First-principles data

- Y–Ir pair (neutral atoms, isolated), lowest state found, classical two-body scattering using the repulsive portion of V(R), COM collision energy: scalar-relativistic PBE0 (remark: not checked against measurements) momentum-transfer cross section at 100 eV 4.80 Å², momentum-transfer cross section at 300 eV 3.26 Å², momentum-transfer cross section at 1000 eV 1.93 Å², momentum-transfer cross section at 3000 eV 1.07 Å²
- an isolated pair of neutral Sc and Tl atoms, lowest electronic state found, classical scattering by the repulsive part of the potential, by centre-of-mass energy: scalar-relativistic r2SCAN (remark: not checked against measurements) momentum-transfer cross section at 100 eV 4.84 Å², momentum-transfer cross section at 300 eV 2.95 Å², momentum-transfer cross section at 1000 eV 1.60 Å², momentum-transfer cross section at 3000 eV 0.847 Å²
- Fe–Hg pair (neutral atoms, isolated), lowest state found, classical two-body scattering using the repulsive portion of V(R), COM collision energy: scalar-relativistic LDA (remark: not checked against measurements) momentum-transfer cross section at 100 eV 4.55 Å², momentum-transfer cross section at 300 eV 2.86 Å², momentum-transfer cross section at 1000 eV 1.61 Å², momentum-transfer cross section at 3000 eV 0.899 Å²
- Cu–Pd pair (neutral atoms, isolated), lowest state found, classical two-body scattering using the repulsive portion of V(R), COM collision energy: scalar-relativistic MP2 (remark: not checked against measurements; less sure, as one determinant describes the pair poorly) momentum-transfer cross section at 100 eV 4.09 Å²
- Be–Co pair (neutral atoms, isolated), lowest state found, classical two-body scattering using the repulsive portion of V(R), COM collision energy: scalar-relativistic MP2 (remark: not checked against measurements; less sure, as one determinant describes the pair poorly; far from CCSD(T), as second order isn't enough) momentum-transfer cross section at 100 eV 1.59 Å², momentum-transfer cross section at 300 eV 0.873 Å², momentum-transfer cross section at 1000 eV 0.369 Å², momentum-transfer cross section at 3000 eV 0.147 Å²
- Xe–Hf pair (neutral atoms, isolated), lowest state found, classical two-body scattering using the repulsive portion of V(R), COM collision energy: scalar-relativistic r2SCAN (remark: not checked against measurements) momentum-transfer cross section at 100 eV 6.01 Å², momentum-transfer cross section at 300 eV 3.76 Å², momentum-transfer cross section at 1000 eV 2.11 Å², momentum-transfer cross section at 3000 eV 1.18 Å²
- an isolated pair of neutral Ru and I atoms, lowest electronic state found, classical scattering by the repulsive part of the potential, by centre-of-mass energy: scalar-relativistic Hartree-Fock (remark: not checked against measurements) momentum-transfer cross section at 100 eV 5.59 Å², momentum-transfer cross section at 300 eV 3.58 Å², momentum-transfer cross section at 1000 eV 1.98 Å², momentum-transfer cross section at 3000 eV 1.07 Å²
- Ga–Lu pair (neutral atoms, isolated), lowest state found, classical two-body scattering using the repulsive portion of V(R), COM collision energy: scalar-relativistic LDA (remark: not checked against measurements) momentum-transfer cross section at 100 eV 4.41 Å², momentum-transfer cross section at 300 eV 2.81 Å², momentum-transfer cross section at 1000 eV 1.61 Å², momentum-transfer cross section at 3000 eV 0.904 Å²
- Zr–I pair (neutral atoms, isolated), lowest state found, classical two-body scattering using the repulsive portion of V(R), COM collision energy: scalar-relativistic ωB97M-V (remark: not checked against measurements) momentum-transfer cross section at 100 eV 5.82 Å², momentum-transfer cross section at 300 eV 3.56 Å², momentum-transfer cross section at 1000 eV 1.91 Å², momentum-transfer cross section at 3000 eV 1.02 Å²
- an isolated pair of neutral Ti and Te atoms, lowest electronic state found, classical scattering by the repulsive part of the potential, by centre-of-mass energy: scalar-relativistic MP2 (remark: not checked against measurements; less sure, as one determinant describes the pair poorly) momentum-transfer cross section at 100 eV 4.75 Å², momentum-transfer cross section at 300 eV 2.88 Å², momentum-transfer cross section at 1000 eV 1.47 Å², momentum-transfer cross section at 3000 eV 0.750 Å²
- an isolated pair of neutral Mo and Sn atoms, lowest electronic state found, classical scattering by the repulsive part of the potential, by centre-of-mass energy: scalar-relativistic LDA (remark: not checked against measurements) momentum-transfer cross section at 100 eV 5.27 Å², momentum-transfer cross section at 300 eV 3.32 Å², momentum-transfer cross section at 1000 eV 1.86 Å², momentum-transfer cross section at 3000 eV 1.01 Å²
- As–Y pair (neutral atoms, isolated), lowest state found, classical two-body scattering using the repulsive portion of V(R), COM collision energy: scalar-relativistic Hartree-Fock (remark: not checked against measurements) momentum-transfer cross section at 100 eV 4.67 Å², momentum-transfer cross section at 300 eV 2.80 Å², momentum-transfer cross section at 1000 eV 1.47 Å², momentum-transfer cross section at 3000 eV 0.781 Å²
- Ti–Hf pair (neutral atoms, isolated), lowest state found, classical two-body scattering using the repulsive portion of V(R), COM collision energy: scalar-relativistic LDA (remark: not checked against measurements) momentum-transfer cross section at 100 eV 3.94 Å², momentum-transfer cross section at 300 eV 2.55 Å², momentum-transfer cross section at 1000 eV 1.45 Å², momentum-transfer cross section at 3000 eV 0.775 Å²
- an isolated pair of neutral Nb and Sb atoms, lowest electronic state found, classical scattering by the repulsive part of the potential, by centre-of-mass energy: scalar-relativistic PBE0 (remark: not checked against measurements) momentum-transfer cross section at 100 eV 5.47 Å², momentum-transfer cross section at 300 eV 3.41 Å², momentum-transfer cross section at 1000 eV 1.88 Å², momentum-transfer cross section at 3000 eV 1.02 Å²
- S–Mo pair (neutral atoms, isolated), lowest state found, classical two-body scattering using the repulsive portion of V(R), COM collision energy: scalar-relativistic CCSD(T) (remark: not checked against measurements; less sure, as one determinant describes the pair poorly) momentum-transfer cross section at 100 eV 3.84 Å², momentum-transfer cross section at 300 eV 2.37 Å², momentum-transfer cross section at 1000 eV 1.18 Å², momentum-transfer cross section at 3000 eV 0.569 Å²
- Si–Co pair (neutral atoms, isolated), lowest state found, classical two-body scattering using the repulsive portion of V(R), COM collision energy: scalar-relativistic CCSD(T) (remark: not checked against measurements; less sure, as one determinant describes the pair poorly) momentum-transfer cross section at 100 eV 2.82 Å², momentum-transfer cross section at 300 eV 1.73 Å², momentum-transfer cross section at 1000 eV 0.851 Å², momentum-transfer cross section at 3000 eV 0.391 Å²
- Ne–As pair (neutral atoms, isolated), lowest state found, classical two-body scattering using the repulsive portion of V(R), COM collision energy: scalar-relativistic CCSD(T) (remark: not checked against measurements) momentum-transfer cross section at 100 eV 2.74 Å², momentum-transfer cross section at 300 eV 1.65 Å², momentum-transfer cross section at 1000 eV 0.788 Å², momentum-transfer cross section at 3000 eV 0.357 Å²
- He–Te pair (neutral atoms, isolated), lowest state found, classical two-body scattering using the repulsive portion of V(R), COM collision energy: scalar-relativistic Hartree-Fock (remark: not checked against measurements) momentum-transfer cross section at 100 eV 1.84 Å², momentum-transfer cross section at 300 eV 0.925 Å², momentum-transfer cross section at 1000 eV 0.370 Å², momentum-transfer cross section at 3000 eV 0.138 Å²
- Ti–Rb pair (neutral atoms, isolated), lowest state found, classical two-body scattering using the repulsive portion of V(R), COM collision energy: scalar-relativistic LDA (remark: not checked against measurements) momentum-transfer cross section at 100 eV 4.15 Å², momentum-transfer cross section at 300 eV 2.49 Å², momentum-transfer cross section at 1000 eV 1.27 Å², momentum-transfer cross section at 3000 eV 0.614 Å²
- Na–Cl pair (neutral atoms, isolated), lowest state found, classical two-body scattering using the repulsive portion of V(R), COM collision energy: scalar-relativistic MP2 (remark: not checked against measurements) momentum-transfer cross section at 100 eV 2.58 Å², momentum-transfer cross section at 300 eV 1.39 Å², momentum-transfer cross section at 1000 eV 0.647 Å², momentum-transfer cross section at 3000 eV 0.257 Å²
- Ca–Nb pair (neutral atoms, isolated), lowest state found, classical two-body scattering using the repulsive portion of V(R), COM collision energy: scalar-relativistic LDA (remark: not checked against measurements) momentum-transfer cross section at 100 eV 4.00 Å², momentum-transfer cross section at 300 eV 2.45 Å², momentum-transfer cross section at 1000 eV 1.29 Å², momentum-transfer cross section at 3000 eV 0.627 Å²
- Sn–Re pair (neutral atoms, isolated), lowest state found, classical two-body scattering using the repulsive portion of V(R), COM collision energy: scalar-relativistic ωB97M-V (remark: not checked against measurements) momentum-transfer cross section at 100 eV 5.63 Å², momentum-transfer cross section at 300 eV 3.63 Å², momentum-transfer cross section at 1000 eV 2.08 Å², momentum-transfer cross section at 3000 eV 1.18 Å²
- I–Bi pair (neutral atoms, isolated), lowest state found, classical two-body scattering using the repulsive portion of V(R), COM collision energy: scalar-relativistic r2SCAN (remark: not checked against measurements) momentum-transfer cross section at 100 eV 6.43 Å², momentum-transfer cross section at 300 eV 4.14 Å², momentum-transfer cross section at 1000 eV 2.40 Å², momentum-transfer cross section at 3000 eV 1.33 Å²
- F–Pb pair (neutral atoms, isolated), lowest state found, classical two-body scattering using the repulsive portion of V(R), COM collision energy: scalar-relativistic CCSD(T) (remark: not checked against measurements) momentum-transfer cross section at 100 eV 3.52 Å², momentum-transfer cross section at 300 eV 2.14 Å², momentum-transfer cross section at 1000 eV 1.10 Å², momentum-transfer cross section at 3000 eV 0.535 Å²